Simulation summary

Crystal & Case & Theory & Remark & Core-level Co 2p3/2 binding-energy shift (relative to the substrate's own line) [eV] \\
\hline
clean CoSi2(111) surface with Si–Co–Si trilayer termination & surface Co atom (bonded to 7 Si, and to Zr of the adsorbate; 0.6 Å below the adsorbate-free surface's top heavy atom; one of 3 alike) beside reacted ZrCl4 (split into Cl3Zr (on Co and Si) and Cl (on Co and Si)), coverage 0.91 per nm² & PBEsol ΔSCF on r2SCAN+rVV10 geometries & its lab check passed, but had no case like this; other products may be lower & -0.13 \\
bare Co(0001) & surface Co atom (bonded to 9 Co, and to C and Mo of the adsorbate; level with the adsorbate-free surface's top heavy atom) beside intact adsorbed Mo(CO)6, coverage 1.19 per nm² & RPBE ΔSCF on r2SCAN+rVV10 geometries & its lab check passed, but had no case like this; at best metastable, as a reacted form is lower; about the mean of a spin-split line & 0.01 \\